Calculated properties

| crystal | space group | system | functional | remark | result |
|---|---|---|---|---|---|
| Al₂O₃ | - | PKA on the O sublattice, corundum phase, site bonded to 4 aluminum atoms, 190-atom box at 0 K, one simulation with 42.8 eV transferred to the atom, knocked about 3° off one of its bonds toward that neighbor, 3° from head-on with a bonded neighbor, 120° from the c direction, initial line of flight missing the aluminum atom 1.9 Å ahead by 0.1 Å | RPBE on r2SCAN geometries | not checked against measurements | excess energy of the relaxed damaged cell over the undamaged cell 6.06 eV |
| cleavage of the Al–Sb bond by HBr in water for the Al(OH)₂(H₂O)-SbH₂ cluster model of AlSb | - | pathway with the new ligand coordinating to the metal first, 3 additional explicit waters, preformed etchant complex at 1 mol/L | ωB97M-V/SMD//B3LYP-D4 | this method missed its lab check; the metal has fewer neighbors than in many solids, so may react far more easily than its film; the metal may hold too few waters; ωB97M-V's barriers on metals are below measured ones | Gibbs free energy of activation ΔG‡ at 25 °C for the greatest climb from the reactants or any previously reached minimum 39.5 kJ/mol; log10(k_Eyring/s⁻¹) per bond at 25 °C with 1 mol/L pre-associated etchant 5.9 |
| Si(111) capped by a monolayer of H, one on each topmost Si | - | etch step (*Si)SiH2F → *SiH + SiHF(g) (SiHF leaving), 1.15 nm² surface cell | r2SCAN+rVV10 | this method missed its lab check on desorption | ΔE_rxn (to separated products) 2.55 eV |
| wurtzite GaN with Mg on 16.7% of the cation sites and Zr on 16.7% of the cation sites | - | stress-free, one quasi-random Ga32Mg8Zr8N48 cell | HSE06 | not checked against measurements | clamped static relative permittivity perpendicular to the c axis 10.40; ε33^S (static) 13.20 |
| amorphous InGaZnO₄ | - | O atom (bonded to 1 Ga and 3 Zn; 2.54 Å from the defect) at an O vacancy (charge +2; the missing O was bonded to 2 In and 1 Zn; nearest metals Zn at 2.0 Å, In at 2.1 Å, In at 2.3 Å, Zn at 2.7 Å and Zn at 3.1 Å) | r²SCAN | such values missed their lab check; a learned potential made the glass | C_Q(¹⁷O) -1.91 MHz; quadrupolar asymmetry parameter ηQ 0.70 |
| the gas-phase reaction ZnH(vinyl) → Zn + C2H4 | - | - | r2SCAN-D4//PBE0-D3(BJ) | not checked against measurements | 298 K reaction enthalpy -13.6 kJ/mol |
| the reaction Ti(N(CH3)2)(Cp)* → Ti(Cp)* + N(CH3)2* on Al-terminated Al3Ti(110) | - | - | rev-vdW-DF2 | the program warned about an electronic state | Ti-N bond length in the transition state (breaking bond) 3.19 Å; abs(ν_imag) at the TS, rigid slab 153 cm⁻¹; net adsorbate charge at the transition state from Bader analysis -0.25 e; zero-point energy contribution to the forward activation barrier -0.03 eV |
| gaseous TiF(NH3) | - | name: amminefluorotitanium | ωB97M-V//ωB97X-D3(BJ) | a ground state's spin is unsure | electronic energy of the S = 1/2 state relative to the S = 3/2 state -0.09 eV |
| Mo | Im-3m | interstitial C, most stable site, C next to 6 Mo, C taken from CH4 with release of H2 | RPBE on rescaled r2SCAN geometries | the same calculation in r2SCAN missed its lab check on heats of solution | dissolution energy neglecting zero-point vibrations 2.70 eV; ZPE-corrected solution energy (ZPE from r2SCAN) 2.17 eV |
| HfZrO4 | Pc | Al on Zr's site next to a vacancy of O, an ordered alloy, in its lowest form at each charge | r²SCAN | not checked against measurements | lowest eigenvalue of the elastic dipole tensor in charge state +1, with the Fermi level at the VBM (positive for lattice expansion) -7.4 eV; middle of the three eigenvalues of the elastic dipole P, charge state q = +1, Fermi level pinned at the VBM, P > 0 for expansion -1.0 eV; largest eigenvalue of the defect force-dipole tensor at charge +1, with the Fermi level at the valence band edge (positive when the defect expands the lattice) 5.3 eV |
| the reaction IrH(PF3)4(g) + SiH3CH3(g) → IrSi(s) + 4 PF3(g) + 3/2 H2(g) + CH4(g) | - | - | optB88-vdW//rev-vdW-DF2 | this method missed its lab check, putting depositions too far uphill | ΔE_rxn (electronic) 0.34 eV; reaction free energy at 200 °C with each gas at 1 bar -2.98 eV; reaction free energy at 300 °C with each gas at 1 bar -3.61 eV; reaction free energy at 400 °C with each gas at 1 bar -4.24 eV |
| gas-phase reaction cyclo[C(CH3)CH2CH2CH2CH] → cyclo[C(CH3)CH2CH2CHCH] + H | - | - | rev-vdW-DF2//PBE0-D3(BJ) | not checked against measurements | ΔHr(T = 298 K) 338.8 kJ/mol |
| gas-phase dissociative ionization e⁻ + InCl(OEt) → InCl + OEt⁺ (rearranged) + 2 e⁻ | - | - | PBE0-D3(BJ)//ωB97X-D3(BJ) | not checked against measurements | thermodynamic threshold (T = 0 K) 7.37 eV |
| the gas-phase dissociative electron attachment e⁻ + VOBr → VO + Br⁻ | - | - | B2GP-PLYP-D3(BJ)//ωB97X-D3(BJ) | not checked against measurements | thermodynamic threshold (T = 0 K) 0.61 eV |
| gas-phase abstraction reaction of O atoms with SiH₂Cl₂ to give SiHCl₂ and OH | - | - | transition-state theory with Eckart tunneling on PBE0-D3(BJ)//ωB97X-D3(BJ) | - | common logarithm of the high-pressure limiting rate coefficient in cm³ molecule⁻¹ s⁻¹ at 100 °C -9.9; common logarithm of the high-pressure limiting rate coefficient in cm³ molecule⁻¹ s⁻¹ at 200 °C -10.2; common logarithm of the high-pressure limiting rate coefficient in cm³ molecule⁻¹ s⁻¹ at 300 °C -10.3; common logarithm of the high-pressure limiting rate coefficient in cm³ molecule⁻¹ s⁻¹ at 400 °C -10.4 |
| a-SiO₂ (4.1 OH/nm²) | - | reaction O-H* + Mo(NtBu)2(NMe2)2 → O-Mo(NtBu)2(NMe2)* + HNMe2 (Mo(NtBu)2(NMe2)2 = bis(tert-butylimido)bis(dimethylamido)molybdenum) at a full inhibitor layer of (dimethylamino)trimethylsilane (bound by SiMe3(NMe2) + H* → SiC3H9* + C2H7N; 2.8 per nm²), less one molecule per cell,, A = 1.45 nm², P = 10 Pa | transition-state theory on ωB97M-V//r2SCAN+rVV10 | not checked against measurements; one patch of a glass that a learned potential made; the slab has a lower form; with estimated vibrations | Arrhenius activation energy for reaction from the adsorbed state (250 °C) 0.11 eV; log10 of the first-order rate constant for reaction of the adsorbed species, in s⁻¹, at 250 °C 10.2; lg(k_rev/s⁻¹), T = 250 °C 8.0; log10 γ (γ = reaction probability per collision) at 250 °C -2.3 |